hydroxylated m-ZrO₂(1̄11) with 4.5 bridging OH/nm², reaction O-H* + HfCl4 → O-HfCl3* + HCl at a full inhibitor layer of acetylacetone (enol) (bound by Hacac + OH* → C5H7O2* + H2O; 3.0 per nm²), less one molecule per cell,, 1.33 nm² supercell, gas pressure 10 Pa by transition-state theory on ωB97M-V//r2SCAN+rVV10 (remark: not checked against measurements; a lower path may exist; from a constrained structure, not a true saddle; the reference layer relaxed to a lower form; the top may be a constrained point on the way into the layer; with estimated vibrations) → log10 of the net turnover frequency in s⁻¹ at 150 °C, neglecting competing reactions 1.2, log10 of the net turnover frequency in s⁻¹ at 250 °C, neglecting competing reactions 3.4, log10 of the net turnover frequency in s⁻¹ at 350 °C, neglecting competing reactions 4.0
freestanding (111)-oriented HfO₂ thin film 5 cation layers thick, cut from the ferroelectric orthorhombic Pca2_1 phase, P ∥ c, 3 H₂O(ads) per face, 45 Å² cell by one-shot HSE06 on r2SCAN+rVV10 orbitals and geometries (remark: not checked against measurements; includes the effect of the field from its faces' net charge) → surface excess energy per unit area relative to the parent crystal and gaseous H₂O at 0 K, averaged over both sides 0.119 J/m^2, E_form from bulk monoclinic P21/c and free molecular H₂O at 0 K 105.2 meV per cation
decomposition of surface-bound CH₂CH(CH₂)OH to surface-bound CH₂C(CH₂)OH and hydrogen adatom on Ir(111) by RPBE//rev-vdW-DF2 (remark: not checked against measurements) → reaction energy E_rxn, non-interacting separate adsorbates -0.24 eV
As_Si in TiSi(210) (Si/Ti-terminated, site depth 3.4 Å), axes b < c < a by r2SCAN+rVV10 on rescaled rev-vdW-DF2 geometries (remark: the same calculation in rev-vdW-DF2 missed its lab check on pure metals) → ΔE for host + AsH₃(g) → host with As in place of one Si + 3/2 H₂(g) + Si(s) -0.44 eV, segregation energy ΔE_seg referenced to a like site 5.0 Å beneath the surface (negative values favour this site) -0.01 eV